Calculated properties

## TiSi$_2$ (titanium disilicide) [#70], freestanding [001]-oriented nanowire, 0.79 nm in diameter,, axes chosen so that a < b < c, 30-atom Ti$_{10}$Si$_{20}$ repeat unit, axial transport at 300 K
RPBE on rescaled r2SCAN geometries results
remark: not checked against measurements; partly reconstructed from the ideal cut
ballistic conductance (Fermi level shifted by -0.2 eV): 1.36 G₀
ballistic conductance (Fermi level shifted by -0.1 eV): 1.53 G₀
ballistic conductance (Fermi level shifted by +0.1 eV): 0.897 G₀
ballistic conductance (Fermi level shifted by +0.2 eV): 1.45 G₀

## (021) twin in NiSi (MnP prototype)
PBEsol results
remark: not checked against measurements
work of separation: 3.40 J/m²

## monoclinic (P21/c) ZrO2 with Ti on 6.25% of the cation sites, clamped to the polar phase's (001) plane at 0% biaxial strain, in its own lowest orientation, one quasi-random Zr30Ti2O64 cell
HSE06 on r2SCAN+rVV10 geometries results
remark: not checked against measurements
highest filled level relative to the polar Pca21 film's (aligned at the anions): -0.08 eV
lowest empty level relative to the polar Pca21 film's (aligned at the anions): -0.02 eV

## alpha-quartz silica [#154], interstitial Li atom, charge +1, atom: O with 2 Si at 1.65 Å and 1 Li at 1.98 Å, 2.0 Å from the defect
r2SCAN ΔSCF results
remark: such values missed their lab check
core-level O 1s binding-energy shift (relative to the perfect crystal): 1.48 eV
initial-state part of the O 1s shift (relative to the perfect crystal): 1.54 eV
final-state (screening) part of the O 1s shift (relative to the perfect crystal): -0.06 eV

## amorphous indium gallium zinc oxide with an atomic ratio of In:Ga:Zn = 1:1:4, Ga atom (bonded to 4 O; to 5 O without the defect; 1.98 Å from the defect) at an O vacancy (charge +2; the missing O was bonded to 1 In, 1 Ga and 2 Zn; nearest metals Ga at 2.0 Å, Zn at 2.1 Å, Zn at 2.6 Å, In at 2.7 Å and Zn at 3.2 Å)
r2SCAN results
remark: not checked against measurements; a learned potential made the glass; includes a lasting rearrangement of the glass; without the cell's charged background, about 0.2 eV higher per unit of positive charge; with the core hole its sign may differ
initial-state Ga 1s binding-energy shift (relative to its element's mean in the defect-free film): 0.22 eV
initial-state Ga 1s binding-energy shift (relative to the same atom without the defect): 0.10 eV

## bare Cu(111), ordered monolayer of the phosphonic acid C11H23O3P (R-PO(OH)2 → RPO3H* + ½ H2, R = undec-10-enyl), 3.64 molecules per nm², 1 per cell
BEEF-vdW on rev-vdW-DF2 geometries results
remark: this kind of calculation missed its lab check; such changes were mostly too negative
change in work function on coating: -0.58 eV

## gaseous TiMeCl2, name: dichloro(methyl)titanium
ωB97X-D3(BJ) results
zero-point energy: 0.990 eV
highest harmonic wavenumber: 3143 cm-1

## gaseous gallium tribromide (GaBr3), Ga atom (bonded to 3 Br), in the isolated-molecule limit
PBEsol ΔSCF on r2SCAN+rVV10 geometries results
remark: its lab check passed, but lacked some of these elements; its calibration, in a metal, may not carry over
core-level Ga 2p3/2 binding energy (from the vacuum level, calibrated to one measured line): 1125.52 eV

## Pca2₁ HfO$_2$ with 12.5% Ti on the cation sites, (001) epitaxial film, 0% biaxial strain, alloy modeled by one Hf$_{28}$Ti$_4$O$_{64}$ SQS
r2SCAN+rVV10 results
mean Born effective charge of Ti: 5.23 e
mean Born effective charge of Hf: 5.26 e
mean Born effective charge of O: -2.63 e

## non-crystalline TiO$_2$ with 4.1 surface OH groups per square nanometer, reaction Ru(tmm)(CO)3 → Ru(tmm)(CO)2* + CO (Ru(tmm)(CO)3 = tricarbonyl(trimethylenemethane)ruthenium) at a full inhibitor layer of trimethoxy(propyl)silane (bound by Si(nPr)(OMe)3 + H* → SiC5H13O2* + CH4O; 2.0 per nm²), surface cell area 1.46 nm²
HSE06-D3(BJ)//r2SCAN+rVV10 results
remark: not checked against measurements; one patch of a glass that a learned potential made
transition-state energy (relative to the separated reactants): 1.25 eV
activation barrier (from the adsorbed state): 1.95 eV
shift of the transition-state energy by the inhibitor (inhibited less uninhibited surface, each at its best site): 0.45 eV
reaction energy (from the separated reactants to the adsorbed products): 0.77 eV
reaction energy (from the separated reactants to the separated products): 1.02 eV

## (2×1) phase of H-covered Ge(001), reaction SiH4(g) + H* → SiH3* + H2(g) (exchange with a surface group; the molecule's Si atom gives one of its own H atoms to the leaving group, and takes the surface's) at a surface Ge atom, 2.56 nm² supercell
HSE06-D3(BJ)//r2SCAN+rVV10 results
remark: not checked against measurements
adsorption energy before reaction (negative if bound): -0.31 eV
reaction energy (from the separated reactants to the separated products): -0.39 eV
reaction energy (from the separated reactants to the adsorbed products, before desorption): -0.44 eV
desorption energy of the gaseous product: 0.05 eV

## a (101) superlattice of rutile TiO2 and GeO2, 1 and 1 cation planes in turn, stress-free, space group P21/c, the ideal rutile cell's axes, single domain at 0 K and fixed strain
PBEsol results
remark: the same calculation in r2SCAN+rVV10 missed its lab check; a very soft mode makes the permittivity uncertain normal to the layers; undoped rutile TiO2 comes out much too soft
lowest principal static permittivity: 37.9
middle principal static permittivity: 830
highest principal static permittivity: 880

## Ta$_3$B$_2$ [#127]
r2SCAN+rVV10//rev-vdW-DF2 results
remark: not checked against measurements
harmonic enthalpy of formation at 298 K: -0.765 eV/atom

## freestanding GaN thin film with (10-10) orientation and 6 cation layers derived from the wurtzite structure (P63mc), 3 adsorbed H$_2$O per face in a 2×1 cell (33 Å²)
one-shot HSE06 on r2SCAN+rVV10 orbitals and geometries results
remark: not checked against measurements; some molecules are loosely bound and turn easily; sensitive to the arrangement of H
change in ionisation energy from the bare film (from the bulk band edge, mean of both faces): 0.28 eV

## SiHF(a) → SiF(a) + H(a) on the Mo(321) facet
harmonic transition-state theory on RPBE//rev-vdW-DF2 results
log10 of the forward rate constant in s⁻¹ (200 °C): 13.0
log10 of the forward rate constant in s⁻¹ (300 °C): 13.1
log10 of the forward rate constant in s⁻¹ (400 °C): 13.1
log10 of the backward rate constant in s⁻¹ (300 °C, per site at unit coverages): 8.4

## O vacancy with one H inside, in amorphous InGaO (cation ratio In:Ga = 1:5), H bound to Ga/In at 1.62/2.07 Å, q = +1, no O closer to H than the one at 2.76 Å
r2SCAN results
remark: a learned potential made the glass; this method's wavenumbers just missed their lab check
highest harmonic wavenumber of H: 1682 cm-1
Bader charge of H: -0.44 e